We ran DFT-r2SCAN on Ba1 Ga1 In2 Pd2 (P4/mmm, tetragonal) and found that its Drude plasma frequency is 4.15 eV, its √⟨v_F²⟩ is 6.68 ×10⁵ m/s, its product of electrical resistivity ρ and carrier mean free path λ is 20.7 ×10⁻¹⁶ Ω m², its smallest principal plasma frequency is 2.67 eV, its ħω_p (max) is 4.72 eV and its ρλ product along the best axis is 15.9 ×10⁻¹⁶ Ω m².

We ran DFT-r2SCAN on As3 Bi1 Cu4 Sr2 (P4̄m2, tetragonal) and found that its Drude plasma frequency is 4.39 eV, its √⟨v_F²⟩ is 7.61 ×10⁵ m/s, its product of electrical resistivity ρ and carrier mean free path λ is 20.9 ×10⁻¹⁶ Ω m², its smallest principal plasma frequency is 1.43 eV, its ħω_p (max) is 5.28 eV and its ρλ product along the best axis is 14.7 ×10⁻¹⁶ Ω m².

When Ga3 Rh4 Y2 (Cmce, orthorhombic) is calculated with DFT-r2SCAN, the Drude plasma frequency is 2.54 eV, the √⟨v_F²⟩ is 3.65 ×10⁵ m/s, the product of electrical resistivity ρ and carrier mean free path λ is 29.2 ×10⁻¹⁶ Ω m², the smallest principal plasma frequency is 1.84 eV, the ħω_p (max) is 3.30 eV and the ρλ product along the best axis is 18.3 ×10⁻¹⁶ Ω m².

We ran DFT-r2SCAN on Ir3 Ni3 Ta2 (Pmmm, orthorhombic) and found that its Drude plasma frequency is 3.44 eV, its √⟨v_F²⟩ is 3.98 ×10⁵ m/s, its product of electrical resistivity ρ and carrier mean free path λ is 19.7 ×10⁻¹⁶ Ω m², its smallest principal plasma frequency is 3.26 eV, its ħω_p (max) is 3.55 eV and its ρλ product along the best axis is 18.6 ×10⁻¹⁶ Ω m².

When LaZn9In2 (R-3m) is calculated with DFT-r2SCAN, the Drude plasma frequency is 4.94 eV, the √⟨v_F²⟩ is 7.43 ×10⁵ m/s, the product of electrical resistivity ρ and carrier mean free path λ is 16.0 ×10⁻¹⁶ Ω m², the smallest principal plasma frequency is 3.94 eV, the ħω_p (max) is 5.37 eV and the ρλ product along the best axis is 13.6 ×10⁻¹⁶ Ω m².

We ran DFT-r2SCAN on Au4 Ba3 La1 (Pm, monoclinic) and found that its Drude plasma frequency is 2.76 eV, its √⟨v_F²⟩ is 3.63 ×10⁵ m/s, its product of electrical resistivity ρ and carrier mean free path λ is 24.8 ×10⁻¹⁶ Ω m², its smallest principal plasma frequency is 2.50 eV, its ħω_p (max) is 2.92 eV and its ρλ product along the best axis is 21.7 ×10⁻¹⁶ Ω m².

When Co1 Fe2 Mn1 (I4/mmm, tetragonal) is calculated with DFT-r2SCAN, the Drude plasma frequency is 4.77 eV, the √⟨v_F²⟩ is 4.42 ×10⁵ m/s, the product of electrical resistivity ρ and carrier mean free path λ is 10.1 ×10⁻¹⁶ Ω m², the smallest principal plasma frequency is 4.52 eV, the ħω_p (max) is 4.90 eV and the ρλ product along the best axis is 9.29 ×10⁻¹⁶ Ω m².

We ran DFT-r2SCAN on P1 Pt1 Ru1 (Pnma, orthorhombic) and found that its Drude plasma frequency is 4.82 eV, its √⟨v_F²⟩ is 6.49 ×10⁵ m/s, its product of electrical resistivity ρ and carrier mean free path λ is 14.3 ×10⁻¹⁶ Ω m², its smallest principal plasma frequency is 4.42 eV, its ħω_p (max) is 5.04 eV and its ρλ product along the best axis is 12.7 ×10⁻¹⁶ Ω m².

We ran DFT-r2SCAN on Ni1 S2 Sc1 (P3m1, trigonal) and found that its Drude plasma frequency is 3.08 eV, its √⟨v_F²⟩ is 3.40 ×10⁵ m/s, its product of electrical resistivity ρ and carrier mean free path λ is 18.3 ×10⁻¹⁶ Ω m², its smallest principal plasma frequency is 2.30 eV, its ħω_p (max) is 3.41 eV and its ρλ product along the best axis is 15.2 ×10⁻¹⁶ Ω m².

We ran DFT-r2SCAN on Al3 Mg1 Ni1 (Pnma, orthorhombic) and found that its Drude plasma frequency is 4.20 eV, its √⟨v_F²⟩ is 6.26 ×10⁵ m/s, its product of electrical resistivity ρ and carrier mean free path λ is 18.8 ×10⁻¹⁶ Ω m², its smallest principal plasma frequency is 3.28 eV, its ħω_p (max) is 5.46 eV and its ρλ product along the best axis is 11.9 ×10⁻¹⁶ Ω m².

We ran DFT-r2SCAN on Sr2Ir3PtSi4 (P-4m2) and found that its Drude plasma frequency is 3.83 eV, its √⟨v_F²⟩ is 4.33 ×10⁵ m/s, its product of electrical resistivity ρ and carrier mean free path λ is 16.4 ×10⁻¹⁶ Ω m², its smallest principal plasma frequency is 2.11 eV, its ħω_p (max) is 4.45 eV and its ρλ product along the best axis is 12.6 ×10⁻¹⁶ Ω m².

When Bi3 Rh1 Sr1 (Pmn2₁, orthorhombic) is calculated with r2SCAN+rVV10, the Drude plasma frequency is 3.06 eV, the √⟨v_F²⟩ is 4.24 ×10⁵ m/s, the product of electrical resistivity ρ and carrier mean free path λ is 25.4 ×10⁻¹⁶ Ω m², the smallest principal plasma frequency is 2.91 eV, the ħω_p (max) is 3.17 eV and the ρλ product along the best axis is 23.8 ×10⁻¹⁶ Ω m².

When Ni1 Sn2 Y6 (P6̄2m, hexagonal) is calculated with DFT-r2SCAN, the Drude plasma frequency is 2.68 eV, the √⟨v_F²⟩ is 3.47 ×10⁵ m/s, the product of electrical resistivity ρ and carrier mean free path λ is 26.6 ×10⁻¹⁶ Ω m², the smallest principal plasma frequency is 1.36 eV, the ħω_p (max) is 4.22 eV and the ρλ product along the best axis is 11.4 ×10⁻¹⁶ Ω m².

We ran DFT-r2SCAN on N1 P1 Ti3 (Cmcm, orthorhombic) and found that its Drude plasma frequency is 3.04 eV, its √⟨v_F²⟩ is 3.33 ×10⁵ m/s, its product of electrical resistivity ρ and carrier mean free path λ is 19.4 ×10⁻¹⁶ Ω m², its smallest principal plasma frequency is 2.23 eV, its ħω_p (max) is 3.49 eV and its ρλ product along the best axis is 14.6 ×10⁻¹⁶ Ω m².

We ran DFT-r2SCAN on B6 Ce1 Cr2 (Immm, orthorhombic) and found that its Drude plasma frequency is 2.81 eV, its √⟨v_F²⟩ is 2.96 ×10⁵ m/s, its product of electrical resistivity ρ and carrier mean free path λ is 20.4 ×10⁻¹⁶ Ω m², its smallest principal plasma frequency is 2.59 eV, its ħω_p (max) is 3.19 eV and its ρλ product along the best axis is 16.5 ×10⁻¹⁶ Ω m².

When LaRh2GeN (Cmcm) is calculated with DFT-r2SCAN, the Drude plasma frequency is 3.07 eV, the √⟨v_F²⟩ is 2.94 ×10⁵ m/s, the product of electrical resistivity ρ and carrier mean free path λ is 16.9 ×10⁻¹⁶ Ω m², the smallest principal plasma frequency is 2.81 eV, the ħω_p (max) is 3.28 eV and the ρλ product along the best axis is 14.6 ×10⁻¹⁶ Ω m².